According to PET-OMat-S (machine-learned potential), trigonal CoRh₅ [P-3m1, No. 164] has an elastic tensor component C44 of 116.5 GPa, a Poisson's ratio (Hill) of 0.245, a polycrystalline longitudinal sound velocity of 5.817 km s⁻¹, a v_t (polycrystal) of 3.382 km s⁻¹ and a Debye characteristic temperature from elastic data of 467.7 K.
At the EAM (force field) level, Ta2Mo3 [R-3m] shows an elastic tensor component C44 of 93.62 GPa, a Poisson's ratio (Hill) of 0.314, a polycrystalline longitudinal sound velocity of 5.260 km s⁻¹, a v_t (polycrystal) of 2.739 km s⁻¹ and a Debye characteristic temperature from elastic data of 358.4 K.
At the PET-MAD-S 1.6+D3(BJ) (machine-learned potential) level, Mg5STe4 [I-4m2] shows an elastic tensor component C44 of 19.66 GPa, a Poisson's ratio (Hill) of 0.341, a polycrystalline longitudinal sound velocity of 4.024 km s⁻¹, a v_t (polycrystal) of 1.978 km s⁻¹ and a Debye characteristic temperature from elastic data of 211.4 K.
At the PET-OMat-S (machine-learned potential) level, rhombohedral Zn₄CdS₂Se₃ [R3m, No. 160] shows an elastic tensor component C44 of 22.28 GPa, a Poisson's ratio (Hill) of 0.304, a polycrystalline longitudinal sound velocity of 4.357 km s⁻¹, a v_t (polycrystal) of 2.314 km s⁻¹ and a Debye characteristic temperature from elastic data of 269.1 K.
At the PET-OMAD-S (machine-learned potential) level, tetragonal Au₅MgSr [I-4m2, No. 119] shows an elastic tensor component C44 of 22.56 GPa, a Poisson's ratio (Hill) of 0.361, a polycrystalline longitudinal sound velocity of 3.215 km s⁻¹, a v_t (polycrystal) of 1.501 km s⁻¹ and a Debye characteristic temperature from elastic data of 187.0 K.
At the r2SCAN meta-GGA level, tetragonal SnGe₂Si₅ [P-42m, No. 111] shows an elastic tensor component C44 of 70.03 GPa, a Poisson's ratio (Hill) of 0.211, a theoretical Vickers hardness (H_v, empirical model) of 8.776 GPa, a polycrystalline longitudinal sound velocity of 6.503 km s⁻¹, a v_t (polycrystal) of 3.936 km s⁻¹ and a Debye characteristic temperature from elastic data of 459.6 K.
At the PET-OMat-S (machine-learned potential) level, rhombohedral Bi₂AuPd₃Sb₆ [R-3, No. 148] shows an elastic tensor component C44 of 23.90 GPa, a Poisson's ratio (Hill) of 0.374, a polycrystalline longitudinal sound velocity of 3.357 km s⁻¹, a v_t (polycrystal) of 1.507 km s⁻¹ and a Debye characteristic temperature from elastic data of 173.2 K.
According to DFT (PBEsol), cubic Zn₂HfSc [Fm-3m, No. 225] has an elastic tensor component C44 of 81.43 GPa, a Poisson's ratio (Hill) of 0.296, a polycrystalline longitudinal sound velocity of 4.497 km s⁻¹, a v_t (polycrystal) of 2.419 km s⁻¹ and a Debye characteristic temperature from elastic data of 309.3 K.
According to MACE-MPA-0 (machine-learned potential), hexagonal Al₃Ga₂RuSc₃ [P-62m, No. 189] has an elastic tensor component C44 of 74.80 GPa, a Poisson's ratio (Hill) of 0.240, a polycrystalline longitudinal sound velocity of 5.867 km s⁻¹, a v_t (polycrystal) of 3.432 km s⁻¹ and a Debye characteristic temperature from elastic data of 435.0 K.
At the PET-OMAD-S (machine-learned potential) level, rhombohedral Sc₅N₄ [R-3m, No. 166] shows an elastic tensor component C44 of 46.85 GPa and a Poisson's ratio (Hill) of 0.269.
At the PET-MAD-S 1.6 (machine-learned potential) level, La2Zn3AlGe4 [P-4m2] shows an elastic tensor component C44 of 37.19 GPa and a Poisson's ratio (Hill) of 0.367.
At the MACE-MPA-0 (machine-learned potential) level, hexagonal Ni₆ZrSi₆ [P6/mmm, No. 191] shows an elastic tensor component C44 of 92.47 GPa, a max. Γ phonon freq. (computed cell) of 441.0 1/cm, a Poisson's ratio (Hill) of 0.254, a polycrystalline longitudinal sound velocity of 7.141 km s⁻¹, a v_t (polycrystal) of 4.102 km s⁻¹ and a Debye characteristic temperature from elastic data of 588.6 K.
According to PET-OMat-S (machine-learned potential), tetragonal ZrNi₂Ge₂ [I4/mmm, No. 139] has an elastic tensor component C44 of 62.19 GPa, a Poisson's ratio (Hill) of 0.361, a polycrystalline longitudinal sound velocity of 5.228 km s⁻¹, a v_t (polycrystal) of 2.441 km s⁻¹ and a Debye characteristic temperature from elastic data of 332.4 K.
At the EAM (force field) level, tetragonal AuNi₈ [I4/mmm, No. 139] shows an elastic tensor component C44 of 102.0 GPa and a Poisson's ratio (Hill) of 0.317.
At the PET-OMat-S (machine-learned potential) level, rhombohedral BiCa₂S [R-3m, No. 166] shows an elastic tensor component C44 of 32.50 GPa, a Poisson's ratio (Hill) of 0.272, a polycrystalline longitudinal sound velocity of 3.931 km s⁻¹, a v_t (polycrystal) of 2.200 km s⁻¹ and a Debye characteristic temperature from elastic data of 239.5 K.
At the PET-OMat-S (machine-learned potential) level, VW2Pd12 [I4/m] shows an elastic tensor component C44 of 109.2 GPa, a max. Γ phonon freq. (computed cell) of 215.0 1/cm, an energy of mixing ΔE_mix (reference states: VPd₄ and WPd₄, both in space group I4/m) of 2.062 meV/atom, a Poisson's ratio (Hill) of 0.331, a polycrystalline longitudinal sound velocity of 4.791 km s⁻¹ and a v_t (polycrystal) of 2.407 km s⁻¹.